r²SCAN+rVV10 run on wurtzite AlN with substitutional Mg on 12.5% of cations, charge-compensated by N vacancies on 4.17% of the N sublattice, cell and ions relaxed to zero stress, single Al₄₂Mg₆N₄₆ SQS cell (remark: this method missed its lab check) finished: electronic dielectric constant in the basal plane = 4.44, ε∞ parallel to c = 4.71